Calculated properties

1. CaSr₂BaO₄ in #65, -2.4% (001) biaxial strain, out-of-plane dimension fixed: DFT-r2SCAN (remark: without LO-TO splitting) highest phonon wavenumber at q = 0 (without LO–TO splitting) 460 cm⁻¹